Simulation summary

With PET-OMat-S (machine-learned potential), we obtain for Y4Ni6TlInGe8 (I-42m) a shear sound speed (polycrystalline) of 1.929 km s⁻¹ and a Debye temperature from elastic constants of 248.9 K.